r2SCAN on r2SCAN+rVV10 geometries run on bare monoclinic HfO2(-111), surface Hf atom (bonded to 6 O, and to O of the adsorbate; 1.3 Å below the adsorbate-free surface's top heavy atom; one of 2 alike) beside intact adsorbed hexafluoroacetylacetone (enol), coverage 0.76 per nm² (remark: at best metastable, as a reacted form is lower) finished: Bader charge of Hf (ground state) = 2.66 e, Bader charge of Hf (with the core hole, counting its charge) = 2.81 e, range of the initial-state Hf 4f7/2 shifts over the like atoms (highest less lowest) = 0.32 eV